When rhombohedral PdPt2Cu6 [R-3m] is calculated with r²SCAN, the electrons per atom (filled shells, Pd 4d) is 9.5, the band centre from the Fermi level (filled shells, Pd 4d) is -2.74 eV, the electrons per atom (filled shells, Pt 5d) is 9.2, the band centre from the Fermi level (filled shells, Pt 5d) is -3.01 eV, the electrons per atom (filled shells, Cu 3d) is 9.8 and the band centre from the Fermi level (filled shells, Cu 3d) is -2.54 eV.
We ran r²SCAN on orthorhombic Zr4CoGa3 [Pmm2] (remark: metallic, and in good metals electrons carry most of the heat) and found that its bulk over shear modulus is 1.98, its longitudinal sound speed is 5.37 km/s, its transverse sound speed is 2.95 km/s, its mean sound speed is 3.29 km/s, its Debye temperature is 370 K and its minimum lattice thermal conductivity is 0.89 W/(m K).
When Y3ScS6 [P21/m] is calculated with r²SCAN, the elastic constant (C11) is 146 GPa, the elastic constant (C12) is 40.9 GPa, the elastic constant (C13) is 60.9 GPa, the elastic constant (C22) is 141 GPa, the elastic constant (C23) is 47.3 GPa and the elastic constant (C33) is 140 GPa.
We ran r²SCAN on trigonal ordered Rb0.5K1.5MoO4 [P-3m1] and found that its electrons per atom (filled shells, Rb 4p) is 6.0, its band centre from the valence band top (filled shells, Rb 4p) is -7.93 eV, its electrons per atom (filled shells, K 3p) is 6.0, its band centre from the valence band top (filled shells, K 3p) is -11.42 eV, its electrons per atom (filled shells, Mo 4d) is 3.5 and its band centre from the valence band top (filled shells, Mo 4d) is -2.94 eV.